Computed values

AuNi₂Sc₈ (C2/m, No. 12)
functional: r²SCAN
main component Vzz of the EFG tensor at Ni: -4.05 ×10²¹ V/m²
electric field gradient asymmetry η at the nickel nucleus: 0.37
absolute value of the nuclear quadrupole coupling constant of nickel: 15.9 MHz
position of the highest-frequency peak in the nickel NQR spectrum: 8.12 MHz

BaGeRuZn₂ (P4/mmm, No. 123)
functional: HSE06
calculated Eg: 0.0 eV

VNi2Ru (I-4m2)
functional: r²SCAN
imaginary dielectric function ε2 (interband only) at 0.5 eV: 101
imaginary dielectric function ε2 (interband only) at 0.75 eV: 55
imaginary dielectric function ε2 (interband only) at 1 eV: 45
imaginary dielectric function ε2 (interband only) at 1.25 eV: 44
imaginary dielectric function ε2 (interband only) at 1.5 eV: 43
imaginary dielectric function ε2 (interband only) at 2 eV: 45

BaO₆PdRh (P312, No. 149)
functional: r²SCAN
compression modulus: 96 GPa